First-principles data

vdW-DF3-opt2 run on Sc8Se7S5 (space group C2) (remark: doubtful: it includes the strain energy of another functional's geometry) finished: formation energy = -1.91 eV/atom
DFT-PBEsol run on InAl3As3P (space group Pm) finished: formation energy = -0.38 eV/atom
DFT-HSE06 run on BaSr2GaO (space group P4/mmm) finished: formation energy = -1.20 eV/atom
DFT-r2SCAN run on YRhPdIn (space group F-43m) finished: formation energy = -0.81 eV/atom
DFT-PBEsol run on TiV2Ga3 (space group Cmmm) finished: formation energy = -0.34 eV/atom
DFT (LDA) run on Ti2Al (space group P63/mmc) finished: formation energy = -0.32 eV/atom
rVV10 run on TiMoSe4 (space group P-6m2) finished: formation energy = -0.75 eV/atom
DFT (LDA) run on Zr3N4 (space group C2/m) (remark: doubtful: it includes the strain energy of another functional's geometry) finished: formation energy = -1.91 eV/atom
DFT-PBEsol run on Cd3Hg3SeTe5 (space group Pmm2) finished: formation energy = -0.28 eV/atom
MS2 run on W3Ti (space group Pm-3n) (remark: doubtful: it includes the strain energy of another functional's geometry) finished: formation energy = 0.10 eV/atom
SevenNet-0 (machine-learned potential) run on Na2AcLuSe4 (space group P2/m) finished: formation energy = -1.70 eV/atom
DFT-PBEsol run on Mo3Cu (space group Immm) finished: formation energy = 0.26 eV/atom